Calculated properties

Compound	Space group	System	Method	d_min(H-Ru) [angstrom]
AlRu	Pm-3m, No. 221	pair of substitutional titanium (replacing aluminum) and interstitial hydrogen atoms, CsCl structure type, 108-site supercell model, r = 1.90 Å, 2 common host neighbors, H next to 2 Ru and 1 Al	r²SCAN	1.68